Calculated properties

formula	symmetry	system	functional	result
ZnGa2SnN4	I-4	-	r2SCAN meta-GGA	average volume per atom 12.4 Å³/atom
Ni₂O₃	R3̄	-	r2SCAN meta-GGA	net magnetization 0.00 μB per atom
La24AcAs23	I422	-	r2SCAN+rVV10	formation enthalpy -1.47 eV/atom
Li3AlAs2	Cmce	-	r2SCAN meta-GGA	average volume per atom 17.9 Å³/atom
Cu3Si2	R-3m	(20-25) surface	r2SCAN meta-GGA	E_surf 0.97 J/m2
SrCaHf₂O₆	Pmc2₁	-	r2SCAN meta-GGA	net magnetization 0.00 μB per atom
Sc₄GeTe₄	P2₁/m	-	r2SCAN+rVV10	net magnetization 0.00 μB per atom
W₂₆C₂₇	P6̄m2	-	r2SCAN meta-GGA	bulk elastic modulus 383 GPa
KCu₂GeSe₄	I4̄2m	-	a learned potential, on slabs that it relaxed and DFT didn't	area-weighted surface energy of the Wulff shape (MLIP-relaxed slabs, no DFT relaxation) 0.28 J/m2; fractional contribution of the dominant facet family to the Wulff surface area, using MLFF-relaxed rather than DFT-relaxed slabs 41 %; Wulff shape flatness (MLIP-relaxed slabs, no DFT relaxation) 1; elongation of the equilibrium crystal shape from slabs relaxed with a machine-learned potential rather than DFT 1.26; ECS sphericity from MLFF-relaxed slabs without DFT relaxation 0.89
Ba5Ag2As2S	C2/m	neutral Ag vacancy, Ag-rich	r2SCAN+rVV10	energy of formation -0.16 eV
LaY₂In₃O₉	P6₃cm	-	r2SCAN meta-GGA	density 6.13 g/cm³; E_compound − E_competing phases 14 meV/atom; cohesive energy of the solid 5.82 eV/atom
CrZr₃₁O₁₅N₃₃	P1	-	r2SCAN meta-GGA	formation enthalpy -2.30 eV/atom
BN	R3m	(112̄0) surface plane	r2SCAN meta-GGA	ionization energy 6.86 eV
ZnAl₂S₄	Fd3̄m	-	G0W0@r2SCAN (with r2SCAN's spin-orbit coupling added)	calculated smallest direct gap from G0W0 with spin-orbit coupling 4.01 eV; calculated E_g,dir − E_g (G0W0+SOC) 0.00 eV
Hg₃Cd₄O₆(OH)Cl	P2/m	-	HSE06 hybrid DFT	calculated VBM–CBM gap 2.22 eV
La₂Tl₅Sn₃	Cmmm	(010) surface plane	the study of adsorption in HSE06 (starting from r2SCAN's structures)	O adsorption energy (HSE06) 0.15 eV